Computed values

Within r2SCAN on HSE06 geometries, a B-on-Si substitution next to a vacancy on the C sublattice in 4H-SiC (4H polytype, charge 0, spin 1/2, on the hexagonal site of C and the quasi-cubic site of Si, about Cs symmetry, nucleus: C with 4 Si at 1.87 to 1.88 Å, 1.88 Å from the atom with the most spin) (remark: in a test radical the isotropic part was over 25% off the all-electron value) is found to have an isotropic HFCC for ¹³C of 17.8 MHz and an anisotropic ¹³C HFC A_aniso (A∥ = A_iso + 2A_aniso) of 3.63 MHz.